{"compound": "orthorhombic AlAg2Sc2", "space_group": "Cmmm", "method": "r²SCAN", "magnetic polarization J [T]": 0.059, "spin polarization at the Fermi level [%]": 27}
{"compound": "Y4Pt2Ga5", "space_group": "P2/m", "method": "r²SCAN", "volume per atom [Å³ per atom]": 21.3}
{"compound": "Y5Pt2As", "space_group": "I4/mcm", "method": "r²SCAN", "average interband ε₂ between 800 and 2500 nm": 35}
{"compound": "monoclinic EuGe2O5", "space_group": "C2/c", "method": "r²SCAN", "density of electronic states at εF [per eV per atom]": 0.42}
{"compound": "tetragonal Pt12NbTi3", "space_group": "P4/mmm", "method": "r²SCAN", "real part of the dielectric function at 633 nm": 24, "imaginary relative permittivity (2nk) at 633 nm": 42}
{"compound": "tetragonal MoNb8", "space_group": "I4/mmm", "method": "r²SCAN", "reflectance at 450 nm [%]": 59, "reflectance at 550 nm [%]": 56, "reflectance at 633 nm [%]": 57, "reflectance at 650 nm [%]": 58}
{"compound": "tetragonal Ta9Pb12O20F29", "space_group": "I4/m", "method": "r²SCAN", "distance between the nearest tantalum and oxygen atoms [Å]": 1.87, "distance between the nearest tantalum and fluorine atoms [Å]": 1.95, "distance between the nearest lead and fluorine atoms [Å]": 2.29}
{"compound": "monoclinic ZnAuAgBa2", "space_group": "P2_1/m", "method": "r²SCAN", "lightness (L*)": 81, "CIE 1976 a* coordinate": -2, "b* value": 10, "chroma C*": 10}